Calculated properties

Task: estimate the binary-encounter-Bethe (BEB) theory on Hartree-Fock orbitals with an ωB97M-V threshold result for gaseous AlHCl2 (name: dichlorohydridoaluminium) (remark: this method missed its lab check).
Answer: peak total electron-impact ionization cross section 9.18 Å²

Q: What does binary-encounter-Bethe (BEB) theory on G0W0 levels//ωB97X-D3(BJ) give for gaseous NiBr (name: nickel monobromide) (remark: not checked against measurements)?
A: The peak total electron-impact ionization cross section is 7.81 Å² and the electron energy at the peak of the ionization cross section is 92 eV.